GaZnIr2 (space group P4/mmm, No. 123) / r2SCAN meta-GGA (remark: metallic, and in good metals electrons carry most of the heat) / electronic thermal conductivity LσT at 300 K (Wiedemann–Franz): 240 W/(m K) / Pugh's ratio B/G: 2.23 / v_l: 4.95 km/s / shear sound velocity: 2.62 km/s / average sound velocity: 2.93 km/s / T_Debye: 365 K / κ_min: 0.99 W/(m K)
Ca2As2O7 (space group P-1, No. 2) / r2SCAN+SOC / valence-band spin splitting Δ_v: 0.00 meV / k-linear spin-splitting coefficient of the valence band: 0.00 eV Å / conduction-band spin splitting Δ_c: 0.00 meV / spin-splitting strength α in the conduction band: 0.00 eV Å
TiMn3Se6 (space group R3, No. 146) / r2SCAN meta-GGA / formation energy per atom: -0.90 eV atom⁻¹
PtZrSb (space group Pnma, No. 62) / r2SCAN meta-GGA / interband ε_2 at 3 eV: 15 / interband ε_2 at 5 eV: 9.4